Simulation summary

Crystal	Space group	Case	Theory	Result
Tl₂SnS₂	P3̄m1	(101̄3) face	PBEsol	γ_surf 0.20 J/m2
Ge₂Bi₅	R3̄m	-	r²SCAN+rVV10	volume per atom 29.2 Å^3/atom
Lu2Zn2O5	P21/c	-	r²SCAN	D_calc 8.11 g/cm³; energy above the convex hull of competing phases 63 meV/atom; atomisation energy per atom 5.68 eV/atom
Th₄AuBi₂As	P4/mmm	-	r²SCAN+rVV10	E_form -0.69 eV/atom
Na₄CaTeI₄	I4/mmm	-	r²SCAN	modulus of elasticity in shear 13 GPa; Young's modulus 32 GPa
TcMn₄Os₅	P4/mmm	-	r²SCAN	volume per atom 13.6 Å^3/atom
BaLa₂Ga₂As₄	P1̄	-	r²SCAN	computed min. direct gap 0.30 eV
Ba₃CaGeN₄	P2₁3	-	r²SCAN	magnetic moment 0.00 μB per atom
Ti₃Sn	Pm3̄n	(210) face	r²SCAN	γ_surf 1.74 J/m2
Fe₄NiPt₂Ga	I4/mmm	-	r²SCAN	site magnetic moment (max.) 3.03 μB; magnetisation μ_0M 1.43 T; magnitude of the spin polarization at the Fermi level 57 %; min(E_non-FM) − E_FM 90 meV per magnetic atom
Ti₃B₂	Pnnm	-	r²SCAN	magnetic moment 0.00 μB per atom
Ni2ZnAs2	P-1	-	r²SCAN+rVV10	E_form -0.27 eV/atom